Calculated properties

* F/NH-terminated a-Si3N4 (4.3 F/nm², 4.3 NH/nm²), etch step (*N)2(*NH)SiF + HF(g) + NH3(g) → (*N)2SiF2···*NH2 + NH3(g) (HF adding across the Si-N back bond (to *NH), with NH3 as the proton's relay), Si with F at 1.59 Å and N at 1.69, 1.80 and 1.84 Å in the initial state, 1.16 nm² per cell: transition-state theory on RPBE//r²SCAN+rVV10 (remark: r2SCAN+rVV10 missed its lab check on barriers; its edge-sharing tetrahedra may be unusually reactive; one patch of a glass that a learned potential made; one site of one small amorphous model; other bonds change too; the surface is metastable, as it has a lower form) log10 of the rate constant of crossing the barrier in s⁻¹ (from the adsorbed state, 25 °C) 1.4, log10 of the rate constant of crossing the barrier in s⁻¹ (from the adsorbed state, 250 °C) 6.2, log10 of the rate constant of crossing the barrier in s⁻¹ (from the adsorbed state, 600 °C) 8.7
* clean GaAs (110), reaction Te(C2H5)2(g) → TeC2H5* + C2H5* (dissociative adsorption; TeC2H5 goes to the Ga atom and C2H5 to the As atom) at two bonded surface atoms (bare Ga and bare As), 1.35 nm² slab cell: transition-state theory on rev-vdW-DF2//r²SCAN+rVV10 (remark: r2SCAN+rVV10 missed its lab check on barriers) log10 of the rate constant of crossing the barrier in s⁻¹ (from the adsorbed state, 400 °C) 1.0, log10 of the rate constant of crossing the barrier in s⁻¹ (from the adsorbed state, 550 °C) 3.3, log10 of the rate constant of crossing the barrier in s⁻¹ (from the adsorbed state, 700 °C) 4.9
* germanium (100) surface in the 2×1 reconstruction with one hydrogen atom at each end of every dimer, etch step (*Ge)2(*GeH)GeH + HF(g) + H2O(g) → (*Ge)2GeHF + *GeH2 + H2O(g) (HF breaking the Ge-Ge dimer bond, with H2O as the proton's relay), periodic slab with a lateral area of 1.28 nm²: transition-state theory on r²SCAN+rVV10 (remark: this method missed its lab check on barriers) log10 of the rate constant of crossing the barrier in s⁻¹ (from the adsorbed state, 25 °C) -12.3, log10 of the rate constant of crossing the barrier in s⁻¹ (from the adsorbed state, 600 °C) 4.0
* bixbyite-structure In2O3(111) surface hydroxylated with 3.4 bridge-bonded OH per nm², reaction O-H* + O-ZnEt* → (O)2Zn* + C2H6 (later ligand exchange; following O-H* + ZnEt2 → O-ZnEt* + C2H6; the grafted Zn is bonded to one O and one OH of the surface), 1.78 nm² slab cell: transition-state theory on rev-vdW-DF2//r²SCAN+rVV10 (remark: r2SCAN+rVV10 missed its lab check on barriers; may be largely strain) log10 of the rate constant of crossing the barrier in s⁻¹ (100 °C) -6.8, log10 of the rate constant of crossing the barrier in s⁻¹ (200 °C) -2.8, log10 of the rate constant of crossing the barrier in s⁻¹ (300 °C) -0.1, log10 of the rate constant of crossing the barrier in s⁻¹ (400 °C) 1.7
* α-quartz SiO2(0001) slab terminated with 9.7 fluorine atoms per nm², etch step (*O)2SiF2 + HF(g) + NH3(g) → (*O)SiF3 + *OH + NH3(g) (HF breaking the Si-O back bond, with NH3 as the proton's relay), periodic slab with a lateral area of 1.44 nm²: transition-state theory on HSE06-D3(BJ)//r²SCAN+rVV10 with a CCSD(T) cluster correction (remark: r2SCAN+rVV10 missed its lab check on barriers; a barrierless path may exist; a higher saddle may lie on the way; the products lie above the transition state; the saddle covers only a later part of the step) log10 of the rate constant of crossing the barrier in s⁻¹ (from the start of the path, 25 °C) 10.2, log10 of the rate constant of crossing the barrier in s⁻¹ (from the start of the path, 250 °C) 11.3, log10 of the rate constant of crossing the barrier in s⁻¹ (from the start of the path, 600 °C) 11.9
* Si(100)-(2×1), with one H on each dimer atom, reaction Si-H* + AlCl3 → Si-Cl* + AlHCl2 (ligand's swap with surface hydrogen), 1.18 nm² cell: transition-state theory on r²SCAN+rVV10 (remark: not checked against measurements; the products lie above the transition state) log10 of the rate constant of crossing the barrier in s⁻¹ (from the adsorbed state, 300 °C) 4.8, log10 of the rate constant of crossing the barrier in s⁻¹ (from the adsorbed state, 400 °C) 5.9
* hydroxylated m-ZrO2(-111) (4.5 bridging OH nm⁻²), reaction O-H* + ZrBr4 → O-ZrBr3* + HBr (first ligand exchange), 1.33 nm² slab cell: transition-state theory on ωB97M-V//r²SCAN+rVV10 (remark: r2SCAN+rVV10 missed its lab check on barriers; the products lie above the transition state) log10 of the rate constant of crossing the barrier in s⁻¹ (from the adsorbed state, 100 °C) 0.2, log10 of the rate constant of crossing the barrier in s⁻¹ (from the adsorbed state, 200 °C) 2.7, log10 of the rate constant of crossing the barrier in s⁻¹ (from the adsorbed state, 300 °C) 4.3, log10 of the rate constant of crossing the barrier in s⁻¹ (from the adsorbed state, 400 °C) 5.5
* otherwise unpassivated AlN(10-10) surface, reaction NH2* + H* → NH* + H2(g) (elimination from an adsorbed fragment; the group's H leaves with the other site's H) at two bonded surface atoms (Al-NH2 and N-H), 1.23 nm² slab cell: transition-state theory on HSE06-D3(BJ)//r²SCAN+rVV10 (remark: not checked against measurements; a structure isn't fully relaxed; the surface rearranged as it relaxed) log10 of the rate constant of crossing the barrier in s⁻¹ (from the start of the path, 1100 °C) -7.3, log10 of the rate constant of crossing the barrier in s⁻¹ (from the start of the path, 1350 °C) -3.9, log10 of the rate constant of crossing the barrier in s⁻¹ (from the start of the path, 1600 °C) -1.5
* LaF3 surface with (0001) orientation, ligand transfer F* + BCl3 → Cl* + BFCl2, which hands Cl to a top La atom (originally bonded to 9 F; already with 1 Cl in place of as many F), lateral cell area of 1.33 nm²: transition-state theory on ωB97M-V//r²SCAN+rVV10 (remark: r2SCAN+rVV10 missed its lab check on barriers; a lower path may exist; other bonds change too) log10 of the rate constant of crossing the barrier in s⁻¹ (from the adsorbed state, 150 °C) 6.1, log10 of the rate constant of crossing the barrier in s⁻¹ (from the adsorbed state, 250 °C) 7.4, log10 of the rate constant of crossing the barrier in s⁻¹ (from the adsorbed state, 350 °C) 8.3
* otherwise H-covered Ge(001)-2×1, reaction F* + H* → HF(g) (recombinative desorption) at the two atoms of one dimer (Ge-F and Sn-H), 2.56 nm² cell: transition-state theory on rev-vdW-DF2//r²SCAN+rVV10 (remark: r2SCAN+rVV10 missed its lab check on barriers) log10 of the rate constant of crossing the barrier in s⁻¹ (300 °C) 0.9, log10 of the rate constant of crossing the barrier in s⁻¹ (400 °C) 2.7, log10 of the rate constant of crossing the barrier in s⁻¹ (500 °C) 4.1
* MgCl2 surface with (10-14) orientation, ligand transfer Cl* + SiI(CH3)3 → I* + SiCl(CH3)3, which hands I to a top Mg atom (originally bonded to 5 Cl), lateral cell area of 1.56 nm²: transition-state theory on HSE06-D3(BJ)//r²SCAN+rVV10 (remark: r2SCAN+rVV10 missed its lab check on barriers) log10 of the rate constant of crossing the barrier in s⁻¹ (from the adsorbed state, 150 °C) -1.7, log10 of the rate constant of crossing the barrier in s⁻¹ (from the adsorbed state, 250 °C) 1.0, log10 of the rate constant of crossing the barrier in s⁻¹ (from the adsorbed state, 350 °C) 2.8
* hydroxylated rutile SnO2(110), with 4.7 terminal OH and 4.7 bridging OH per nm², reaction O-H* + InCp → O-In* + CpH (first ligand exchange), 1.29 nm² cell: transition-state theory on RPBE//r²SCAN+rVV10 (remark: r2SCAN+rVV10 missed its lab check on barriers; a higher saddle may lie on the way; sensitive to the slab's thickness; the path was followed in a higher electronic state) log10 of the rate constant of crossing the barrier in s⁻¹ (from the adsorbed state, 100 °C) 1.6, log10 of the rate constant of crossing the barrier in s⁻¹ (from the adsorbed state, 200 °C) 4.2, log10 of the rate constant of crossing the barrier in s⁻¹ (from the adsorbed state, 300 °C) 6.0, log10 of the rate constant of crossing the barrier in s⁻¹ (from the adsorbed state, 400 °C) 7.3
* otherwise clean GaP(001)-(2×4) with mixed dimers, reaction C2H5* + H* → C2H6(g) (recombinative desorption) at the two atoms of one dimer (Ga-C2H5 and P-H), periodic cell with a 2.36 nm² cross section: transition-state theory on r²SCAN+rVV10 (remark: this method missed its lab check on barriers; a higher saddle may lie on the way; the surface rearranged as it relaxed) log10 of the rate constant of crossing the barrier in s⁻¹ (400 °C) 1.9, log10 of the rate constant of crossing the barrier in s⁻¹ (550 °C) 3.9, log10 of the rate constant of crossing the barrier in s⁻¹ (700 °C) 5.3
* H-covered 3C-SiC(001) 2×1 surface, reaction H* + H* → H2(g) (recombinative desorption) at the two atoms of one dimer (Si-H and Si-H), 1.52 nm² slab cell: transition-state theory on RPBE//r²SCAN+rVV10 (remark: r2SCAN+rVV10 missed its lab check on barriers; a higher saddle may lie on the way; other bonds change too) log10 of the rate constant of crossing the barrier in s⁻¹ (1100 °C) 1.8, log10 of the rate constant of crossing the barrier in s⁻¹ (1350 °C) 3.7, log10 of the rate constant of crossing the barrier in s⁻¹ (1600 °C) 5.0
* hydroxyl-terminated β-Ga2O3(010), 5.8 terminal OH and 5.8 bridging OH per nm², reaction O-H* + O-ZnEt* → (O)2Zn* + C2H6 (later ligand exchange; following O-H* + ZnEt2 → O-ZnEt* + C2H6; the grafted Zn is bonded to one O and two OH of the surface), 1.37 nm² slab cell: transition-state theory on r²SCAN+rVV10 (remark: this method missed its lab check on barriers; a higher saddle may lie on the way) log10 of the rate constant of crossing the barrier in s⁻¹ (100 °C) -2.9, log10 of the rate constant of crossing the barrier in s⁻¹ (200 °C) 0.3, log10 of the rate constant of crossing the barrier in s⁻¹ (300 °C) 2.4, log10 of the rate constant of crossing the barrier in s⁻¹ (400 °C) 3.9
* (-111) surface of monoclinic HfO2, hydroxylated with 2.3 terminal and 2.3 bridging OH per nm², reaction O-H* + ZnCl2 → O-ZnCl* + HCl (first ligand exchange), periodic cell with a 1.31 nm² cross section: transition-state theory on HSE06-D3(BJ)//r²SCAN+rVV10 (remark: r2SCAN+rVV10 missed its lab check on barriers; the products lie above the transition state) log10 of the rate constant of crossing the barrier in s⁻¹ (from the adsorbed state, 100 °C) -17.5, log10 of the rate constant of crossing the barrier in s⁻¹ (from the adsorbed state, 200 °C) -10.9, log10 of the rate constant of crossing the barrier in s⁻¹ (from the adsorbed state, 300 °C) -6.6, log10 of the rate constant of crossing the barrier in s⁻¹ (from the adsorbed state, 400 °C) -3.6
* hydroxylated α-Al2O3(0001) with 15.3 bridging OH per nm², reaction O-ZnEt* + H2O → O-Zn(OH)* + C2H6 (co-reactant's ligand exchange; following O-H* + ZnEt2 → O-ZnEt* + C2H6; the grafted Zn is bonded to one O and two OH of the surface), periodic cell with a 1.37 nm² cross section: transition-state theory on r²SCAN+rVV10 (remark: this method missed its lab check on barriers; the reference surface relaxed to a lower form) log10 of the rate constant of crossing the barrier in s⁻¹ (from the adsorbed state, 300 °C) 2.0, log10 of the rate constant of crossing the barrier in s⁻¹ (from the adsorbed state, 400 °C) 3.6
* bixbyite-phase Y2O3(111) with a hydroxyl coverage of 3.1 bridging OH per nm², reaction OH* + MeOH → OMe* + H2O (surface group's replacement), periodic cell with a 1.94 nm² cross section: transition-state theory on r²SCAN+rVV10 (remark: not checked against measurements; the product isn't quite the equation's; the products lie above the transition state) log10 of the rate constant of crossing the barrier in s⁻¹ (from the adsorbed state, 100 °C) 8.5, log10 of the rate constant of crossing the barrier in s⁻¹ (from the adsorbed state, 200 °C) 9.5, log10 of the rate constant of crossing the barrier in s⁻¹ (from the adsorbed state, 300 °C) 10.1, log10 of the rate constant of crossing the barrier in s⁻¹ (from the adsorbed state, 400 °C) 10.5
* bare InP(110) facet, reaction MeOH → OMe* + H* (dissociative adsorption), 1.47 nm² slab cell: transition-state theory on HSE06-D3(BJ)//r²SCAN+rVV10 (remark: r2SCAN+rVV10 missed its lab check on barriers) log10 of the rate constant of crossing the barrier in s⁻¹ (from the adsorbed state, 400 °C) 2.3
* otherwise unpassivated GaN(10-10) surface, reaction Al(CH3)2* + H* → AlCH3* + CH4(g) (elimination from an adsorbed fragment; the group's CH3 leaves with the other site's H) at two bonded surface atoms (Ga-H and N-Al(CH3)2), 1.32 nm² slab cell: transition-state theory on rev-vdW-DF2//r²SCAN+rVV10 (remark: not checked against measurements; the surface rearranged as it relaxed) log10 of the rate constant of crossing the barrier in s⁻¹ (from the start of the path, 700 °C) 4.0, log10 of the rate constant of crossing the barrier in s⁻¹ (from the start of the path, 900 °C) 5.7, log10 of the rate constant of crossing the barrier in s⁻¹ (from the start of the path, 1100 °C) 6.9
* bare W(110) facet, reaction Co(C5H5)(CO)* → Co(C5H5)* + CO* (further dissociation; following CoCp(CO)2 → Co(C5H5)(CO)* + CO*; the grafted Co is bonded to four W of the surface), 1.13 nm² slab cell: transition-state theory on RPBE//r²SCAN+rVV10 (remark: not checked against measurements; its electronic state is in doubt) log10 of the rate constant of crossing the barrier in s⁻¹ (100 °C) 7.3, log10 of the rate constant of crossing the barrier in s⁻¹ (200 °C) 8.6, log10 of the rate constant of crossing the barrier in s⁻¹ (300 °C) 9.4, log10 of the rate constant of crossing the barrier in s⁻¹ (400 °C) 10.0
* H-terminated Si(001)-(2×1) except at the reaction site, reaction Ge2H5* → GeH* + GeH4(g) (elimination from an adsorbed fragment; the group's GeH3 leaves with one of its own H atoms) at the two atoms of one dimer (Ge-Ge2H5 and Ge-H), 2.36 nm² slab cell: transition-state theory on r²SCAN+rVV10 (remark: not checked against measurements; the products lie above the transition state) log10 of the rate constant of crossing the barrier in s⁻¹ (from the start of the path, 400 °C) 2.1, log10 of the rate constant of crossing the barrier in s⁻¹ (from the start of the path, 600 °C) 4.6, log10 of the rate constant of crossing the barrier in s⁻¹ (from the start of the path, 800 °C) 6.2, log10 of the rate constant of crossing the barrier in s⁻¹ (from the start of the path, 1000 °C) 7.3
* bare Al(111), reaction Si2H6 → SiH3* + SiH3* (dissociative adsorption), 1.10 nm² cell: transition-state theory on rev-vdW-DF2//r²SCAN+rVV10 (remark: r2SCAN+rVV10 missed its lab check on barriers; a lower path may exist) log10 of the rate constant of crossing the barrier in s⁻¹ (from the adsorbed state, 300 °C) 1.9, log10 of the rate constant of crossing the barrier in s⁻¹ (from the adsorbed state, 400 °C) 3.6